Q: What does HSE06 on r2SCAN+rVV10 geometries give for P21/c Hf0.5Zr0.5O2 co-doped with 6.25% Al and 3.12% Ti on the cation sublattice, charge-compensated by vacancies on 1.56% of O sites (stress-free, one quasi-random Zr15Hf14Al2TiO63 cell) (remark: not checked against measurements)?
A: The highest occupied level relative to that of the polar Pca2_1 phase, aligned at the anions is 0.10 eV and the conduction-band-minimum shift from the polar Pca21 phase's value, anion-aligned is 0.05 eV.

Q: What does HSE06 on r2SCAN+rVV10 geometries give for antipolar orthorhombic (Pbca) ZrO2 with Ga on 9.38% of the cation sites and V on 9.38% of the cation sites (stress-free, one quasi-random Zr26Ga3V3O64 cell) (remark: not checked against measurements; the polar phase is strongly distorted)?
A: The highest occupied level relative to that of the polar Pca2_1 phase, aligned at the anions is 0.13 eV and the conduction-band-minimum shift from the polar Pca21 phase's value, anion-aligned is 0.00 eV.

Task: estimate the HSE06 on r2SCAN+rVV10 geometries result for antipolar orthorhombic (Pbca) ZrO2 doped with 6.25 cat.% K, charge-compensated by oxygen vacancies on 4.69% of the O sites (stress-free, one quasi-random Zr30K2O61 cell) (remark: not checked against measurements; a more distorted form of the stress-free polar phase is lower).
Answer: highest occupied level relative to that of the polar Pca2_1 phase, aligned at the anions -0.08 eV and conduction-band-minimum shift from the polar Pca21 phase's value, anion-aligned 0.06 eV

Q: What does HSE06 on r2SCAN+rVV10 geometries give for monoclinic (P21/c) ZrO2 with V on 6.25% of cation sites and N on 3.12% of anion sites (stress-free, one quasi-random Zr30V2O62N2 cell) (remark: not checked against measurements)?
A: The highest occupied level relative to that of the polar Pca2_1 phase, aligned at the anions is -0.07 eV and the conduction-band-minimum shift from the polar Pca21 phase's value, anion-aligned is 0.12 eV.